Simulation summary

monoclinic ordered MoS$_{1.5}$Se$_{0.5}$ in P2/m by PET-MAD-S 1.6+D3(BJ) (machine-learned potential) -> energy relative to the Pmm2 order -0.331 meV/atom